Ti$_3$C$_2$Bi$_2$ (space group R$\bar{3}$m)
functional: r²SCAN+D4
heat of formation: -0.70 eV atom⁻¹

Ra$_2$OsO$_6$ (space group Fm$\bar{3}$m)
functional: DFT-r2SCAN
heat of formation: -2.04 eV atom⁻¹

NaCa$_3$SiS$_3$ (space group I$\bar{4}$3m), neutral S monovacancy (V$_{\mathrm{S}}$)
functional: DFT-r2SCAN
change in total supercell magnetisation on introducing a vacancy: 0.00 μ_B

BiAlWO6 (space group P3)
functional: DFT-r2SCAN
heat of formation: -2.33 eV atom⁻¹